Computed values

crystal  symmetry  system  theory  remark  photoluminescence linewidth at 300 K for recombination of a valence-band hole with the defect in charge state 0 [eV]
zirconium(IV) oxide  P4₂/nmc, tetragonal  Naᵢ  r²SCAN with HSE06 band edges  further charges may be stable  0.55